{"formula": "TaNbRu5Co", "sg": "P4/mmm", "case": "neutral niobium antisite on the tantalum site, 32-atom cell", "xc": "r2SCAN+rVV10+SOC", "DOS within ~0.4 eV of E_F [states/eV per atom]": 1.050}
{"formula": "ordered Hf2TiSi1.5Ge0.5", "sg": "Cm", "xc": "MACE-MPA-0 (machine-learned potential)", "arithmetic mean of the Voigt and Reuss shear moduli [GPa]": 72.01, "polycrystalline Young's modulus (Hill) [GPa]": 185.1, "maximum zone-centre phonon frequency ω_max of the modelled cell [1/cm]": 398.8, "enthalpy of mixing ΔH_mix from the C2/m end members Hf2TiSi2 and Hf2TiGe2 [meV/atom]": 15.65, "Voigt-Reuss-Hill Poisson ratio ν_VRH": 0.285, "polycrystalline longitudinal sound velocity [km s⁻¹]": 5.119}
{"formula": "ordered RbLiSe0.25S0.25Te0.5", "sg": "I4mm", "xc": "DFT-LDA", "electron band mass [m_0]": 0.25}
{"formula": "Y2Au2ZnHg2", "sg": "Cm", "xc": "PET-MAD-S 1.6 (machine-learned potential)", "enthalpy of formation [eV/atom]": -0.60}
{"formula": "Li2SiO3(110) surface", "sg": "Cmc21", "case": "4.7 Å film", "xc": "revTPSS", "ionisation energy [eV]": 5.59}
{"formula": "AsSBr", "sg": "P21/m", "xc": "PET-OMAD-S+D3(BJ) (machine-learned potential)", "enthalpy of formation [eV/atom]": -0.46}
{"formula": "BaOsCoO6(11-20) surface", "sg": "P312", "case": "5.1 Å film", "xc": "HSE12", "electron affinity χ [eV]": 5.02}
{"formula": "Mg5IrPt4", "sg": "P4/mmm", "case": "neutral magnesium antisite on the platinum site (next to 8 Mg and 6 Pt), 40-atom cell", "xc": "GGA-PBEsol", "DOS within ~0.4 eV of E_F [states/eV per atom]": 0.364}
{"formula": "Sr2HfSnO6", "sg": "I4/m", "xc": "r2SCAN meta-GGA", "cell length a [Å]": 5.717, "cell parameter along the c axis [Å]": 8.230, "density [g/cc]": 7.018, "mean NN distance [Å]": 2.171, "shortest interatomic distance [Å]": 2.057}
{"formula": "K2Y4Cu4Se9", "sg": "C2/m", "case": "neutral Se vacancy (site 2 of 5), 38-atom cell, from the pure elements", "xc": "GGA-PBEsol", "remark": "doubtful: it relaxed to a cell whose proportions differ from the given one's by over 8%", "formation energy [eV]": 3.42}
{"formula": "LiAgC2(11-20) surface", "sg": "P-6m2", "case": "7.5 Å film", "xc": "optB88-vdW", "remark": "doubtful: it includes the strain energy of another functional's geometry", "surface energy per unit area [J m⁻²]": 0.45}
{"formula": "YPd3Ga4", "sg": "P4/mmm", "case": "zinc substituting for gallium, 1 in 16", "xc": "HSE06 hybrid DFT", "substitution energy [eV]": 0.32}